rev-vdW-DF2//r2SCAN+rVV10 predicts that HexSH adsorbed on α-cristobalite SiO2(101) with 4.9 single silanols per nm² (molecular adsorption, coverage 0.61 nm⁻²) (remark: the same calculation in r2SCAN+rVV10 missed its lab check) has a binding energy to the surface (negative if bound) of -0.75 eV.